According to r2SCAN meta-GGA, a Ga atom (bonded to 4 O; 2.38 Å from the defect) at interstitial H (charge +1; as a hydroxyl; nearest metals Ga at 2.4 Å, Zn at 2.4 Å, Zn at 2.6 Å, Zn at 2.9 Å and Zn at 3.2 Å) in non-crystalline InGaZnO4 formed by cooling at 270 kelvin per picosecond (remark: such values missed their lab check; a learned potential made the glass) has a nuclear quadrupole coupling constant C_Q of ⁷¹Ga of 33.6 MHz and an electric-field-gradient (EFG) asymmetry η of 0.47.